Computed values

Calculations on the Ti2PtCuAl2(11-20) surface (P-6m2) (6.5 Å thick film) with DFT-HSE06 yield a D(E) averaged from about 0.2 eV below to about 0.2 eV above EF of 0.680 states/eV per atom.
Calculations on a (001)-oriented film of Y3Ag8 (roughly 11 Å in thickness, a {210} face of the cubic parent, outermost silver substituted with copper) with DFT-HSE06 yield a D(E) averaged from about 0.2 eV below to about 0.2 eV above EF of 0.413 states/eV per atom.
Calculations on the CoPt3(11-20) surface (R-3m) (5.4 Å thick film) with DFT-HSE06 yield a D(E) averaged from about 0.2 eV below to about 0.2 eV above EF of 0.366 states/eV per atom, a spin polarization near EF of -35.84 % and a max. atomic spin moment ms of 2.490 μ_B.
Calculations on the (101) surface of Au2Sn (I4/mmm) (13.6 Å film) with DFT-PBEsol yield a D(E) averaged from about 0.2 eV below to about 0.2 eV above EF of 0.325 states/eV per atom.